La-Zn-In compound La3ZnIn2 [P4/mmm, #123], +2.25% biaxial strain parallel to (001) by HSE06 hybrid DFT -> DOS within ~0.2 eV of EF 0.628 states/eV per atom, strain energy 6.149 meV atom⁻¹, average in-plane normal stress (+ tensile, − compressive) 1.361 GPa
Au4SnSiBi4 [Pm], +0.75% biaxial strain in the (001) plane by DFT-LDA -> DOS within ~0.2 eV of EF 0.476 states/eV per atom
aluminum boride (AlB2) [P6/mmm, #191], uniaxial strain ∥ [0001]: +1% by r2SCAN meta-GGA -> DOS within ~0.2 eV of EF 0.118 states/eV per atom, strain energy 1.196 meV atom⁻¹, uniaxial stress σ (positive in tension) 3.857 GPa
Nb-Ru-Mo compound NbRuMo4 [Cmm2, #35] by vdW-DF-cx -> DOS within ~0.2 eV of EF 0.996 states/eV per atom, DOS spin polarization near EF -4.10 %, largest single-site spin moment (m_max) 0.317 Bohr magnetons